Simulation summary

Calculations on a (100) film of CuAsSe2 (about 8 Å thick (on the ordered crystal's own axes)) with MS0 yield an electron affinity χ of 4.50 eV.

Calculations on the (11-20) facet of LuKO2 (No. 194) (5.0 Å slab) with DFT-PBEsol yield an electron affinity χ of 1.46 eV.

With HSEsol, we obtain for the (100) facet of GaZn2PN4 (No. 82) (6.7 Å slab) (remark: doubtful: the cell's symmetry or starting geometry may have kept it from a lower structure) an electron affinity χ of 5.55 eV.

With MS2, we obtain for the (100) facet of HgCd4S5 (No. 44) (8.3 Å slab) an electron affinity χ of 4.31 eV.